According to r²SCAN, a-Al24.9Ca18.8O56.2 (remark: a learned potential made the glass) has a static dielectric constant of 10.2.
According to r²SCAN, a-Si30.8Al11.4O15.6N42.2 (remark: a learned potential made the glass) has a static dielectric constant of 8.77.
At the r²SCAN level, amorphous Hf90Mg10 oxide (remark: a learned potential made the glass) shows a static dielectric constant of 19.5.
At the r²SCAN level, a-Si18.4B8P7O66.5 (remark: a learned potential made the glass) shows a static dielectric constant of 3.98.
According to r²SCAN, a-Hf25.1Y8Si4.9O41.5N20.4 (remark: a learned potential made the glass) has a static dielectric constant of 18.8.
At the r²SCAN level, a-In29.3Hf5.4Ga1.9Si1.9O61.5 (remark: a learned potential made the glass) shows a static dielectric constant of 16.5.
At the r²SCAN level, a-Si27.1B10.5O47.4N15 (remark: a learned potential made the glass) shows a static dielectric constant of 4.15.
According to r²SCAN, a-Hf23.8Si14.6O30.8N30.8 (remark: a learned potential made the glass) has a static dielectric constant of 15.1.
According to r²SCAN, a-Ti23.9La6.1Nb3.7O66.3 (remark: a learned potential made the glass) has a static dielectric constant of 29.9.
At the r²SCAN level, a-Si20.8Ca5.7Ti5.4B3.9O64.1 (remark: a learned potential made the glass) shows a static dielectric constant of 6.50.
At the r²SCAN level, a-Si25.9Mg10.9Ca3.6O45.8N13.7 (remark: a learned potential made the glass) shows a static dielectric constant of 8.81.
At the r²SCAN level, amorphous Zr41Hf32Ba27 oxynitride with 47% N (remark: a learned potential made the glass) shows a static dielectric constant of 22.4.
According to r²SCAN, a-Al25.1Hf12.4O62.5 (remark: a learned potential made the glass) has a static dielectric constant of 11.9.
At the r²SCAN level, a-Y36.7Nb2.3O60.9 (remark: a learned potential made the glass) shows a static dielectric constant of 18.6.
According to r²SCAN, a-Hf21.4Zr9.2Y3.4O66.1 (remark: a learned potential made the glass) has a static dielectric constant of 21.7.
According to r²SCAN, a-Hf25.3Zr6.4Al2O66.3 (remark: a learned potential made the glass) has a static dielectric constant of 19.5.
At the r²SCAN level, amorphous Ti66W22Nb12 oxide (remark: a learned potential made the glass) shows a static dielectric constant of 23.6.
At the r²SCAN level, a-Si32.9Al4.9Zr2.8O20.2N39.2 (remark: a learned potential made the glass) shows a static dielectric constant of 8.68.
According to r²SCAN, amorphous Sn58Zn22Hf14Si6 oxide (remark: a learned potential made the glass) has a static dielectric constant of 14.8.
At the r²SCAN level, amorphous Si30Se40S30 (remark: a learned potential made the glass) shows a static dielectric constant of 5.59.
At the r²SCAN level, a-Si33.7La6.9O22.6N36.8 (remark: a learned potential made the glass) shows a static dielectric constant of 10.2.
At the r²SCAN level, a-Al11.1Pb9.6Te17.7O61.6 (remark: a learned potential made the glass) shows a static dielectric constant of 15.5.
According to r²SCAN, a-Zr18.5Hf17.7O46.6N17.2 (remark: a learned potential made the glass) has a static dielectric constant of 25.2.
According to r²SCAN, a-GeAsTeSe (atomic ratio Ge:As:Te:Se = 34:10:26:30) (remark: a learned potential made the glass) has a static dielectric constant of 17.1.
According to r²SCAN, a-Ta23Ti6.5O70.5 (remark: a learned potential made the glass) has a static dielectric constant of 19.6.
At the r²SCAN level, a-In21.6Ga12Al6.4O60 (remark: a learned potential made the glass) shows a static dielectric constant of 14.3.
According to r²SCAN, amorphous Ge73Si19Te8 oxide (remark: a learned potential made the glass) has a static dielectric constant of 6.02.
At the r²SCAN level, a-GeSbSe2 (remark: a learned potential made the glass) shows a static dielectric constant of 23.5.
According to r²SCAN, a-Hf19.4Si11.9Al4.7O53.2N10.9 (remark: a learned potential made the glass) has a static dielectric constant of 13.2.
According to r²SCAN, amorphous Zn49Ga26W14Sn11 oxide (remark: a learned potential made the glass) has a static dielectric constant of 14.8.
According to r²SCAN, amorphous Hf43Y37La15Al5 oxide (remark: a learned potential made the glass) has a static dielectric constant of 20.0.
At the r²SCAN level, a-GeTeSe (atomic ratio Ge:Te:Se = 31:32:37) (remark: a learned potential made the glass) shows a static dielectric constant of 16.0.